DFT results

| crystal | symmetry | method | result |
|---|---|---|---|
| ordered In1.5Al0.5O3 | R3, rhombohedral | r2SCAN | ρ 6.711 g/cc; average nearest-neighbor distance ⟨d_NN⟩ 1.994 angstrom; a 5.334 angstrom; c-axis length 14.08 angstrom; mean nearest-neighbour (NN) distance of indium for a coordination number of 6 2.195 angstrom |
| Mo4AlCrN6 | R3 | PBEsol | ρ 8.122 g/cc; average nearest-neighbor distance ⟨d_NN⟩ 2.065 angstrom; a 4.860 angstrom; c-axis length 16.39 angstrom; mean nearest-neighbour (NN) distance of chromium for a coordination number of 6 2.101 angstrom; mean nearest-neighbour (NN) distance of aluminum for a coordination number of 6 2.045 angstrom |
| Al3BP4 | P-43m | LDA | ρ 2.539 g/cc; average nearest-neighbor distance ⟨d_NN⟩ 2.147 angstrom; a 5.205 angstrom; mean nearest-neighbour (NN) distance of boron for a coordination number of 4 2.033 angstrom; mean nearest-neighbour (NN) distance of aluminum for a coordination number of 4 2.337 angstrom |
| Hf3CN2 | Immm | PBE | ρ 13.31 g/cc; average nearest-neighbor distance ⟨d_NN⟩ 2.276 angstrom; a 3.237 angstrom; lattice constant b 4.567 angstrom; c-axis length 9.713 angstrom; mean nearest-neighbour (NN) distance of nitrogen for a coordination number of 6 2.294 angstrom |
| Ni6Al5In4 | R3, rhombohedral | PBE | ρ 6.616 g/cc; average nearest-neighbor distance ⟨d_NN⟩ 2.493 angstrom; a 7.282 angstrom; c-axis length 15.52 angstrom; mean nearest-neighbour (NN) distance of indium for a coordination number of 6 2.667 angstrom; mean nearest-neighbour (NN) distance of aluminum for a coordination number of 6 2.592 angstrom |
| CsTlSnF6 | P3m1, trigonal | PBE | ρ 4.860 g/cc; average nearest-neighbor distance ⟨d_NN⟩ 2.212 angstrom; a 6.340 angstrom; c-axis length 5.595 angstrom; mean nearest-neighbour (NN) distance of thallium for a coordination number of 12 3.227 angstrom; mean nearest-neighbour (NN) distance of cesium for a coordination number of 12 3.386 angstrom |
| Al3GaN2P2 | Pm, monoclinic | PBEsol | ρ 3.360 g/cc; average nearest-neighbor distance ⟨d_NN⟩ 2.021 angstrom; a 5.585 angstrom; lattice constant b 3.441 angstrom; c-axis length 6.190 angstrom; conventional unit cell angle β 90.38 deg |
| Ti4Ru2C3N3 | Pm | PBEsol | ρ 6.724 g/cc; average nearest-neighbor distance ⟨d_NN⟩ 2.054 angstrom; a 5.275 angstrom; lattice constant b 3.073 angstrom; c-axis length 7.186 angstrom; conventional unit cell angle β 90.38 deg |